crystal  space group  case  functional  result
Mg8Ir2Au  C2/m  (112) surface, ending in Mg over Mg6Ir2Au  DFT (r2SCAN)  outer atoms move out from slab middle (Mg) -0.25 Å
Hf2GaC  R-3m  (10-11) surface, ending in half a plane of Ga over Hf  DFT (r2SCAN)  outer atoms move out from slab middle (Ga) -0.53 Å
Ba2InNbO6  Fm-3m  (111) surface, ending in half a plane of In over BaO3  DFT (r2SCAN)  outer atoms move out from slab middle (In) -0.41 Å
copper(II) iodate(1 0 0) slab  #11  outermost layer O, subsurface I and 4 O  r²SCAN+rVV10  outer atoms move out from slab middle (O) 0.17 Å